When Sn2Zn2Cu4Se3STe4 in Cm is calculated with hybrid DFT (HSE06) (remark: doubtful: it includes the strain energy of another functional's geometry), the energy of mixing ΔE_mix (reference states: Cu2ZnSnSe2Te2 and Cu2ZnSnS2Te2, both in space group Fmm2) is 0.369 meV atom⁻¹.